DFT results

| Formula | Symmetry | Functional | Largest transfer integral within the frontier d-band manifold [eV] | Spread in frontier d-orbital energies εd [eV] | W (frontier d-orbital bandwidth) [eV] | Dimensionality of the network of ions linked by large transfer integrals |
|---|---|---|---|---|---|---|
| Ba2MoO4 | I4/mmm | r2SCAN | 0.401 | 0.01 | 3.42 | 2 |
| VO2 | P21/c | r2SCAN | 0.324 | 0.61 | 2.55 | 3 |